At the r2SCAN level, Ir₃Rh₃Ca₂B₄ in P2/m shows a mean Bader basin volume (Ca) of 12.2 Å³, a mean Bader basin volume (Rh) of 16.5 Å³, a mean Bader basin volume (Ir) of 18.4 Å³ and a mean Bader basin volume (B) of 7.2 Å³.